First-principles data

## Li2FeScO4 (I-4m2)
r²SCAN+U results
share of the positive part of the expansion at 300 K that modes with a negative Grüneisen parameter cancel, by r2SCAN+U: 0.00 %
lowest thermal expansion in any direction at 300 K by r2SCAN+U: 6.0 10⁻⁶/K
highest thermal expansion in any direction at 300 K by r2SCAN+U: 35.6 10⁻⁶/K